First-principles data

- Ge on Hf's site near the interface of amorphous HfO2 on amorphous SiO2, 0.1 Å into the amorphous HfO2 from interface 2, at a site bonded to 7 O: HSE06 hybrid DFT (remark: one site in one model; includes a wider rearrangement of the stack; not converged with the cell's size; this method missed its lab check) transition level above valence band of amorphous HfO2 (0/-2) 3.10 eV, transition level below conduction band of amorphous HfO2 (0/-2) 2.46 eV, transition level above valence band of amorphous SiO2 (0/-2) 3.56 eV, transition level below conduction band of amorphous SiO2 (0/-2) 3.91 eV
- N_O defect near the interface between amorphous HfO2 and the amorphous InGa3Zn2O8 beneath it, 0.1 Å from interface 1 in a-InGa3Zn2O8, coordinated by 2 Hf and 1 In: HSE06 hybrid DFT (remark: one site in one model; one charge is only metastable; the glass itself may hold the carrier; includes a wider rearrangement of the stack; not converged with the cell's size; this method missed its lab check) transition level above valence band of amorphous HfO2 (+2/-1) 2.37 eV, transition level below conduction band of amorphous HfO2 (+2/-1) 3.18 eV
- As-vacancy defect close to the HfO2-on-GaAs(001) interface (GaAs termination: Ga), d = 7.6 Å from interface 1 on the GaAs side, upper GaAs (001) face with cation termination contacting HfO2, 4×Ga coordination: HSE06 hybrid DFT (remark: one site in one model; one charge is only metastable; this method missed its lab check) transition level above valence band of amorphous HfO2 (+3/+1) 1.92 eV, transition level below conduction band of amorphous HfO2 (+3/+1) 3.64 eV, transition level above valence band of GaAs (+2/+1) -0.45 eV, transition level below conduction band of GaAs (+2/+1) 1.70 eV, transition level above valence band of amorphous HfO2 (+2/+1) 1.70 eV, transition level below conduction band of amorphous HfO2 (+2/+1) 3.86 eV
- missing O atom with N added, near the boundary of amorphous HfO2 on amorphous Al2O3, 0.1 Å into the a-Al2O3 from interface 1: HISS (remark: one site in one model; a metastable level in HSE06; the defect moves or rebonds away from this site; includes a wider rearrangement of the stack; an unsure charge correction; its depth differs with its charge; the same calculation in HSE06 missed its lab check) transition level above valence band of amorphous HfO2 (+4/+3) 2.26 eV